Compound; Symmetry; Case; Theory; Remark; Result
CF2 adsorbed on bare monoclinic ZrO2(001); -; coverage 0.93 per nm², reacted: split into CF (on O and Zr) and F (on Zr), 1 C-F bond opened; rev-vdW-DF2//r2SCAN+rVV10; "not checked against measurements; the surface is metastable, as it has a lower form; other products may be lower"; reaction energy for chemisorption from the gas, with reaction at the surface (negative = exothermic) -4.01 eV
reaction Rh(EtCp)(chd)* → Rh(cyclo[C(CHCH3)CHCHCHCH])(chd)* + H* on Rh(111) precovered with 7.6 O per nm²; -; 1.57 nm² cell, chd: 1,3-cyclohexadiene; r2SCAN+rVV10//rev-vdW-DF2; "the same calculation in rev-vdW-DF2 missed its lab check on clean surfaces' barriers; the energy of spin polarization is rev-vdW-DF2's; the layer rearranges into a lower form than its reference; includes a transfer of charge that depends on the cell, and is probably overstated; the layer has a lower arrangement that the search missed; the barrier may be too high, as the path starts above the reactants' lowest state; counts from the reactant's rearranged layer; the top may be too high, as its layer is in a higher form than the reactant's; the search may have missed a lower arrangement of the layer; the slab's lower magnetic state isn't used"; activation barrier relative to the adsorbed reactant 0.24 eV
an In vacancy near the interface of Al2O3 on As-terminated In0.5Ga0.5As(001); -; 5.4 Å into the In0.5Ga0.5As from interface 2, the lower As-terminated (001) face of In0.5Ga0.5As against Al2O3, at a site bonded to 4 As; HISS; "one site in one model; the defect moves or rebonds away from this site; the same calculation in HSE06 missed its lab check"; "effective electron correlation energy, U_eff, of the defect in charge state +2 -0.10 eV; effective electron correlation energy, U_eff, of the defect in charge state +1 0.44 eV; effective electron correlation energy, U_eff, of the defect in charge state 0 -0.31 eV"
single Ru atom adsorbed on the Ag(111) surface at a biaxial tensile strain of 1.5%; -; -; RPBE; the same calculation in r2SCAN+rVV10 missed its lab check on metal adatoms; ΔE_ads from the free atom (negative = exothermic) -1.976 eV
BH2 on acac-precovered Ir(111) (1.9 acac/nm²); -; 1.61 nm² cell, acac: acetylacetonate; rev-vdW-DF2; -; "shortest adsorbate-to-substrate B–Ir bond distance 2.05 Å; shortest adsorbate-to-substrate H–Ir bond distance 1.82 Å; d_max(B-H) within the adsorbate 1.35 Å"
a-InGaZnO4 obtained at a quenching rate of 3 K ps⁻¹; -; "O atom (bonded to 1 In, 2 Ga and 1 Zn; 2.99 Å from the defect) at an O vacancy with one H 2.9 Å away (charge -1; as H on metal; the missing O was bonded to 3 In; the metals nearest to the vacant site are In at 1.9 Å, In at 1.9 Å, In at 2.0 Å, Zn at 2.9 Å and Ga at 3.5 Å)"; r2SCAN; "such values missed their lab check; a learned potential made the glass; metals trap two of the electrons, and in HSE06 such forms are almost never as stable as charge +1; includes a lasting rearrangement of the glass"; "¹⁷O C_Q -2.21 MHz; EFG asymmetry parameter η 0.41"
Hf–O bond cleavage in Hf(OH)3-OHf(OH)3 (a cluster model of HfO2) by OH⁻ in aqueous solution; -; hydrolysis in 1 M etchant with 4 extra explicit solvent waters; ωB97M-V/SMD//B3LYP-D4; "this method missed its lab check; the metal has fewer neighbors than in many solids, so may react far more easily than its film; the metal may hold too few waters; ωB97M-V's barriers on metals are below measured ones; forms with a further bridge, which can be much lower, were left out"; "continuum solvation contribution to the Gibbs energy of activation at 25 °C 7.4 kJ mol⁻¹; vibrational zero-point term in the activation Gibbs energy at T = 25 °C 2.5 kJ mol⁻¹; thermal correction to ΔH‡ at 25 °C (ZPE not included) -3.1 kJ mol⁻¹"
a-ZrO2 on a-Al2O3; -; "O vacancy (charge 0; 3.0 Å into the amorphous Al2O3 from the interface; nearest its centre are Al at 1.6 Å, Al at 1.8 Å and Al at 2.1 Å) in a stack"; PBEsol on HSE06 geometries; "atoms' shifts narrowly missed their lab check; one small model of the interface"; "Al 2p ΔBE due to the defect (initial state, single atom, r = 1.6 Å from the defect centre) -0.30 eV; Al 2p ΔBE due to the defect (initial state, single atom, r = 1.8 Å from the defect centre) 0.04 eV; Al 2p ΔBE due to the defect (initial state, single atom, r = 2.1 Å from the defect centre) 0.08 eV; O 1s ΔBE due to the defect (initial state, single atom, r = 2.2 Å from the defect centre) 0.33 eV; initial-state O 1s core-level shift (CLS) in binding energy due to the defect for a single atom at 2.6 Å from its centre (lower in value of 2 inequivalent sites there) 0.00 eV; average initial-state O 1s BE shift due to the defect for the 2 atoms in the higher-valued of 2 groups 2.6 Å from its center 0.12 eV"
otherwise clean Ge(111)-2×2 with adatoms; -; reaction F* + H* → HF(g) (recombinative desorption) at an adatom and the nearest rest atom (Ge-F and Sn-H), periodic surface cell, 1.66 nm²; transition-state theory on HSE06-D3(BJ)//r2SCAN+rVV10; r2SCAN+rVV10 missed its lab check on barriers; "decadic logarithm of the kinetic constant for passing over the barrier, k in s⁻¹, at 300 °C 2.1; decadic logarithm of the kinetic constant for passing over the barrier, k in s⁻¹, at 400 °C 3.7; decadic logarithm of the kinetic constant for passing over the barrier, k in s⁻¹, at 500 °C 5.0"
TiN(100) in which 5.6 N per nm² have been replaced by O, from an initially bare slab; -; recoil ejection of TiO from the surface, TiO (bridging ligands included) given a 11.17 eV kick normal to and out of the surface, 3 Ti-N, 1 Ti-O and 4 O-Ti bonds to the surface, Ti lying 0.27 Å below the top atom, 0.71 nm² lateral cell, 0 K, one MD run; r2SCAN molecular dynamics; -; "Δz of TiO at 101.69 fs 3.51 Å; Δz of TiO at 132.32 fs 4.01 Å; Δz of TiO at 166.22 fs 4.53 Å"
gas-phase protolysis Mo(N(CH3)2)4 + CH3CH(CH3)OH → Mo(CH3CH(CH3)O)(N(CH3)2)3 + HN(CH3)2; -; -; ωB97M-V//ωB97X-D3(BJ); this method missed its lab check on activation energies; ΔH‡ (298 K, singlet path, vs. separated reactants) 7.1 kJ mol⁻¹
RuAl intermetallic; Pm-3m; pair of Mn atoms, each substituting for Al,, CsCl-type structure, 108-site supercell, pair separation 5.18 Å (ideal site separation 5.17 Å), 1 shared host neighbour, parallel moments; RPBE on rescaled r2SCAN geometries; "not checked against measurements; the lone Mn would take another site where the host is poor in Ru"; binding energy of the complex (positive if association is favoured) -0.012 eV
regular Si-Si bond near the SiO2/relaxed Si0.5Ge0.5(001) interface; -; 0.7 Å into the Si0.5Ge0.5 from interface 2, total charge +1, reaction: Si-H-Si → Si-Si + H on a nearby anion; r2SCAN + transition-state theory with a kT/h prefactor; "one path at one site in one model; the products have a lower arrangement; not checked against measurements"; "decadic logarithm of the ZPVE-corrected rate constant of the reverse reaction in s⁻¹ at 125 °C -1.5; decadic logarithm of the ZPVE-corrected rate constant of the reverse reaction in s⁻¹ at 400 °C 4.6"
interstitial Cl in amorphous HfO2 and amorphous SiO2 layers between TiN(001) electrodes, with O in excess by 1.7 per nm²; -; 2.3 Å from the electrode's outer plane at interface 1 (with the amorphous HfO2), 8.6×10¹³ per cm²; LAK; "one site in one model; the defect moves or rebonds away from this site; includes a wider rearrangement of the stack; not checked against measurements"; E_f(E_F,electrode) relative to molecular Cl2 -2.29 eV
pyridine adsorbed on GaAs(110), with one OH on each top Ga and one H on each top As; -; adsorbed without dissociation, 0.74/nm²; r2SCAN+rVV10; the surface is metastable, as it has a lower form; O-H(surf)···N hydrogen bond length (shortest, H···N) 1.94 Å
SiH2I2* on Co/Si-terminated CoSi(100) precovered with 5.1 I*/nm²; -; cell cross-section 1.17 nm^2; optB88-vdW//rev-vdW-DF2; "the same calculation in rev-vdW-DF2 missed its lab check on clean surfaces; it may split as it lands; an adsorbate has partly split; an adsorbed state may be short-lived; the search may have missed a lower arrangement of the layer; it binds differently on the clean surface"; change in E_ads with respect to the pristine surface (positive = less strongly bound) 1.89 eV